SrPd2As2 (space group I4/mmm), neutral Sr vacancy, 25-atom cell by DFT-r2SCAN -> density of states within about 0.4 eV of the Fermi level 0.483 states/eV per atom
(001)-oriented thallous iodide surface (space group Fm3̄m), film 3.6 angstroms in thickness by DFT-PBE -> ionization energy 5.31 eV; vs lab value: TlI (Cmcm): ionisation energy 5.6 eV (photoelectric emission)
WC-type niobium mononitride, S_N, 12.5% S-doped by DFT-PBEsol -> lattice constant a 2.986 Å, lattice constant c 2.905 Å, mean distance from the doped site to its 6 nearest neighbours 2.331 Å, change in volume per atom 5.381 %
ordered W₀.₅Mo₀.₅N (space group P6₃/mmc), Zr_W, substituted fraction x = 1/8 by DFT (LDA) (remark: doubtful: it includes the strain energy of another functional's geometry) -> substitution energy -2.67 eV
intermetallic Co₃Pt₂Ni₃ (space group Pmmm), Pd_Ni (site 2 of 3), 8.33% Pd-doped by DFT-PBEsol -> density of states within about 0.4 eV of the Fermi level 1.222 states/eV per atom, spin polarisation near the Fermi level -59.89 %, net spin moment of the cell 33.27 μB, largest spin moment on one atom 1.856 μB
iridium cobalt silicide IrCoSi₂ (space group P2₁), (001)-oriented surface, film 18.5 angstroms in thickness by DFT-PBE -> surface energy 1.47 J/m2
ordered W₀.₅Mo₀.₅Te₂ (space group P6̄m2), neutral Te_Mo, pure-element reservoirs, 24-atom supercell by optB88-vdW (remark: doubtful: it includes the strain energy of another functional's geometry) -> formation energy 3.21 eV
scandium gallium aluminum oxide ScGaAl₂O₆ (space group R3) by DFT-PBEsol (remark: doubtful: it includes the strain energy of another functional's geometry) -> formation energy -2.81 eV/atom
HgZnO2 (space group P3m1), (11-20) surface, 5.0 Å film by DFT-PBEsol -> mean distance to the nearest neighbour 1.906 Å, distance between the film's outermost nuclei 3.602 Å, shortest distance between two atoms 1.819 Å
MgH₄As₂O₈ (space group P1̄), Si_As (site 1 of 2), substituted fraction x = 1/4 by DFT-PBE -> lattice constant a 5.507 Å, lattice constant b 8.537 Å, lattice constant c 8.988 Å, mean distance from the doped site to its 4 nearest neighbours 1.639 Å, change in volume per atom 2.448 %
ordered Mg₀.₅Zn₀.₅O, slab cut parallel to the (110) plane, approx. thickness: 8 Å, orientation: {100} (parent cubic basis), substitution: Hg for outermost Zn by DFT-PBEsol -> work function 3.52 eV
ordered Hf₀.₂₅Zr₀.₂₅Ti₀.₅Se₂ (space group Pmm2), In_Ti (site 1 of 2), substituted fraction x = 1/4 by DFT-r2SCAN (remark: doubtful: it includes the strain energy of another functional's geometry) -> substitution energy 2.58 eV
3C-carborundum by MACE-MPA-0 (machine-learned potential) -> shear modulus (Hill average) 159.0 GPa, Young's modulus (Hill average) 383.5 GPa, energy of mixing from C and Si in the Fd-3m structure -277.9 meV/atom, Poisson's ratio (Hill average) 0.206, longitudinal speed of sound in a polycrystal 11.66 km/s, transverse speed of sound in a polycrystal 7.099 km/s; vs lab value: shear modulus 186 GPa (β), Young's modulus 440 GPa (3C), Poisson's ratio 0.19 (β), longitudinal speed of sound 11.2 km/s (cubic); SiC (phase not stated): transverse speed of sound 7.6 km/s (macroscopically isotropic)
potassium sodium chloride K₂NaCl₃ (space group P3̄m1), biaxial ε∥ = -1.2% in (0001) ∥ {111}_cubic by SCAN -> calculated widest gap near the Fermi level 5.615 eV, calculated gap between filled and empty levels 5.615 eV
(100)-oriented tantalum(V) oxide surface (space group Pmmn), film 9.7 angstroms in thickness by revPBE -> ionization energy 6.03 eV
ordered Zr₀.₅Ti₀.₅O₂ (space group Pmc2₁) by DFT-PBEsol -> static dielectric constant 16.6; vs lab value: Zr0.5Ti0.5O2 (Pbcn): static permittivity 40 (ceramic)